We ran RPBE on an Y adatom on Co(0001) and found that its distance to the closest Co atom at the transition state for the easiest surface hop is 2.51 Å, its elevation above the unadsorbed surface's outermost atom at the activated state of the easiest hop is 2.09 Å, its QTAIM (Bader) charge at the saddle point of the lowest-barrier hop is 1.26 e and its abs(μ_spin) on the adatom (Hirshfeld, easiest-hop saddle) is 0.40 Bohr magnetons.